optB88-vdW on rev-vdW-DF2 geometries predicts that an ordered monolayer of the thiol C12H23F3S (R-SH → RS* + H*, R = 12,12,12-trifluorododecyl, H* on a surface anion) on ($\bar{1}$11) face of bare monoclinic HfO$_{2}$ (remark: this kind of calculation missed its lab check; at one density or more, protons moved, so the layer isn't quite the equation's product) has a packing density with the lowest energy per molecule (out of 2.29 and 4.58) of 2.29 molecules/nm².

BEEF-vdW on rev-vdW-DF2 geometries gives an ordered monolayer of the sulfonic acid C4H10O3S (R-SO3H → RSO3* + H*, R = butyl, H* on a surface anion) on bare anatase TiO2(101) (remark: this kind of calculation missed its lab check) a packing density with the lowest energy per molecule (out of 2.58, 3.45 and 5.17) of 3.45 molecules/nm².

optB88-vdW on rev-vdW-DF2 geometries gives an ordered monolayer of the amine C12H27N (R-NH2 → RNH2*, R = dodecyl) on clean cobalt (0001) surface (remark: this kind of calculation missed its lab check) a packing density with the lowest energy per molecule (out of 3.81, 4.76 and 5.44) of 3.81 molecules/nm².

BEEF-vdW on rev-vdW-DF2 geometries predicts that an ordered monolayer of the phosphonic acid C6H7O3P (R-PO(OH)2 → RPO3H* + H*, R = phenyl, H* on a surface anion) on ($\bar{1}$11) face of bare monoclinic ZrO$_{2}$ (remark: this kind of calculation missed its lab check; at one density or more, protons moved, so the layer isn't quite the equation's product) has a packing density with the lowest energy per molecule (out of 2.25 and 4.51) of 2.25 molecules/nm².

BEEF-vdW on rev-vdW-DF2 geometries predicts that an ordered monolayer of the phosphonic acid C12H11O3P (R-PO(OH)2 → RPO3H* + ½ H2, R = biphenyl-4-yl) on clean copper (100) surface (remark: this kind of calculation missed its lab check; at one density or more, a proton has passed between the heads, so the equation gives their average form) has a packing density with the lowest energy per molecule (out of 3.94, 4.51 and 5.26) of 3.94 molecules/nm².

r2SCAN+rVV10 on rev-vdW-DF2 geometries gives an ordered monolayer of the thiol C12H23F3S (R-SH → RS* + ½ H2, R = 12,12,12-trifluorododecyl) on bare W(110) (remark: this kind of calculation missed its lab check) a packing density with the lowest energy per molecule (out of 3.54, 4.04 and 4.72) of 3.54 molecules/nm².

BEEF-vdW on rev-vdW-DF2 geometries predicts that an ordered monolayer of the thiol C11H24S (R-SH → RS* + H*, R = undecyl, H* on a surface anion) on (001) face of bare monoclinic WO$_{3}$ (remark: this kind of calculation missed its lab check; at one density or more, protons moved, so the layer isn't quite the equation's product) has a packing density with the lowest energy per molecule (out of 1.84 and 3.69) of 3.69 molecules/nm².

rev-vdW-DF2 gives an ordered monolayer of the phosphonic acid C4H11O3P (R-PO(OH)2 → RPO3* + H2, R = butyl) on clean TiN(100) (remark: this kind of calculation missed its lab check) a packing density with the lowest energy per molecule (out of 3.2, 3.74 and 4.48) of 3.20 molecules/nm².

optB88-vdW on rev-vdW-DF2 geometries predicts that an ordered monolayer of the phosphonic acid C12H11O3P (R-PO(OH)2 → RPO3H* + ½ H2, R = biphenyl-4-yl) on clean molybdenum (110) surface (remark: this kind of calculation missed its lab check) has a packing density with the lowest energy per molecule (out of 3.58, 4.09 and 4.77) of 4.77 molecules/nm².

BEEF-vdW on rev-vdW-DF2 geometries gives an ordered monolayer of the carboxylic acid C3H6O2 (R-COOH → RCOO* + ½ H2, R = ethyl) on clean ruthenium (0001) surface (remark: this kind of calculation missed its lab check) a packing density with the lowest energy per molecule (out of 3.97, 4.54 and 5.29) of 4.54 molecules/nm².

r2SCAN+rVV10 on rev-vdW-DF2 geometries gives an ordered monolayer of the thiol C12H26S (R-SH → RS* + ½ H2, R = dodecyl) on clean platinum (111) surface (remark: this kind of calculation missed its lab check) a packing density with the lowest energy per molecule (out of 3.75, 4.28 and 5) of 3.75 molecules/nm².

r2SCAN+rVV10 on rev-vdW-DF2 geometries predicts that an ordered monolayer of the sulfonic acid C4H10O3S (R-SO3H → RSO3* + H*, R = butyl, H* on a surface anion) on clean alpha-Al$_{2}$O$_{3}$ (0001) (remark: this kind of calculation missed its lab check) has a packing density with the lowest energy per molecule (out of 2.56, 3.41 and 5.11) of 2.56 molecules/nm².

BEEF-vdW on rev-vdW-DF2 geometries predicts that an ordered monolayer of the thiol C8H18S (R-SH → RS* + ½ H2, R = octyl) on bare Au(111) (remark: this kind of calculation missed its lab check; without the metal adatoms that real thiolates bind; without the herringbone reconstruction) has a packing density with the lowest energy per molecule (out of 3.92, 4.58 and 5.49) of 4.58 molecules/nm².

BEEF-vdW on rev-vdW-DF2 geometries gives an ordered monolayer of the alkyne C6H10 (Si-H* + R-C≡CH → Si-CH=CHR*, R = butyl) on H–Si(111) (one H on each surface Si) (remark: this kind of calculation missed its lab check) a packing density with the lowest energy per molecule (out of 3.13, 3.91 and 5.21) of 3.91 molecules/nm².

r2SCAN+rVV10 on rev-vdW-DF2 geometries gives an ordered monolayer of the thiol C12H26S (R-SH → RS* + ½ H2, R = dodecyl) on clean silver (111) surface (remark: this kind of calculation missed its lab check; without the metal adatoms that real thiolates bind) a packing density with the lowest energy per molecule (out of 3.97, 4.63 and 5.56) of 3.97 molecules/nm².

optB88-vdW on rev-vdW-DF2 geometries gives an ordered monolayer of the sulfonic acid C10H5F17O3S (R-SO3H → RSO3* + H*, R = 1H,1H,2H,2H-perfluorodecyl, H* on a surface anion) on clean Cu$_{2}$O(111) (remark: this kind of calculation missed its lab check; a non-stoichiometric surface may be more stable; at one density or more, includes a rearrangement of the surface) a packing density with the lowest energy per molecule (out of 1.61, 2.15 and 3.23) of 3.23 molecules/nm².

rev-vdW-DF2 gives an ordered monolayer of the silanetriol C11H24O3Si (O-H* + R-Si(OH)3 → O-Si(OH)2R* + H2O, R = undec-10-enyl) on α-SiO$_{2}$(0001) (quartz) bearing 9.7 geminal Si-OH groups per nm² (remark: this kind of calculation missed its lab check; the silanes aren't cross-linked; at one density or more, includes a rearrangement of the surface) a packing density with the lowest energy per molecule (out of 3.25 and 4.87) of 4.87 molecules/nm².

r2SCAN+rVV10 on rev-vdW-DF2 geometries predicts that an ordered monolayer of the carboxylic acid C5H10O2 (R-COOH → RCOO* + ½ H2, R = butyl) on bare Ta(110) (remark: this kind of calculation missed its lab check; at one density or more, a carboxylate has bent over, and binds through its carbon too) has a packing density with the lowest energy per molecule (out of 3.72, 4.35 and 5.21) of 4.35 molecules/nm².